Within AM05, CsGeO6Br in P312, No. 149 is found to have an elastic tensor component C33 of 66.36 GPa, an elastic tensor component C44 of 12.81 GPa, a Poisson's ratio (Voigt–Reuss–Hill average) of 0.297, a longitudinal sound speed in the polycrystalline material of 4.565 km s⁻¹, a shear sound speed (polycrystalline) of 2.453 km s⁻¹ and an elastic Debye temperature θD of 321.9 K.

C6H3F3 in C2/c, No. 15 was studied in r2SCAN+D3(BJ)+SOC (remark: doubtful), where its directionally averaged hole effective mass (harmonic mean) equals 7.241 m_0.

intermetallic Ba2NiAl in R3m, No. 160 was studied in DFT-HSE06, where its formation energy equals -0.13 eV per atom.

barium yttrium oxide (Ba3Y4O9) in R3, No. 146 (-2.4% biaxial strain in the (0001) plane) was studied in DFT-PBEsol, where its strain-induced change in total energy equals 15.27 meV per atom and its direction-averaged in-plane stress σip (positive for tension) equals -6.030 GPa.

Ti6RuGa2 in P-62m was studied in DFT-PBEsol, where its mean atomic volume equals 15.9 Å³/atom.

Within MACE-MPA-0 (machine-learned potential), intermetallic RhPdIn2 in P4/mmm, No. 123 (P4/mmm order with 67% unlike pairs) (remark: doubtful: it relaxed to a cell whose proportions differ from the given one's by over 8%) is found to have a compression modulus of 122 GPa.

Within PET-MAD-S 1.6 (machine-learned potential), cadmium mercury telluride (Cd5Hg2Te7) in R3m, No. 160 is found to have a mean atomic volume of 35.3 Å³/atom.

Within PET-OMat-S (machine-learned potential), intermetallic Ba2Zn7In in P-4m2, No. 115 (remark: doubtful: it relaxed to a cell whose proportions differ from the given one's by over 8%) is found to have a compression modulus of 38 GPa.

Ba2BiPO6 in Fm-3m was studied in DFT-r2SCAN, where its polycrystalline shear modulus in the Voigt-Reuss-Hill approximation equals 75.61 GPa, its Young's modulus (Voigt–Reuss–Hill average) equals 194.7 GPa, its Poisson's ratio (Voigt–Reuss–Hill average) equals 0.287, its longitudinal sound speed in the polycrystalline material equals 5.820 km s⁻¹ and its shear sound speed (polycrystalline) equals 3.180 km s⁻¹.

Within DFT-PBEsol, zinc niobium fluoride (ZnNbF6) in Fm-3m, No. 225 is found to have a longitudinal sound speed in the polycrystalline material of 6.077 km s⁻¹, a shear sound speed (polycrystalline) of 2.923 km s⁻¹ and an elastic Debye temperature θD of 390.0 K.

intermetallic PdAl2 in Fm-3m, No. 225 (at 16 GPa) was studied in PET-MAD-S 1.6 (machine-learned potential), where its mean atomic volume equals 15.5 Å³/atom.

intermetallic Co4PdPt in Cm, No. 8 (spins ferromagnetic) was studied in DFT-HSE06, where its N(E) within ~0.4 eV of EF equals 0.334 states/eV per atom, its spin polarization P close to the Fermi level equals -31.09 % and its maximum local spin moment equals 2.277 μB.